compound  case  functional  remark  +1/-1 trap level above the Si0.75Ge0.25 valence band edge [eV]
interstitial H near the interface of pseudomorphic Si on Si0.75Ge0.25(001)  8.2 Å into the Si0.75Ge0.25 from interface 1, bonded to 2 Si at charge +1, bonded to 1 Si at charge -1  TASK  one site in one model; the same calculation in HSE06 missed its lab check  0.41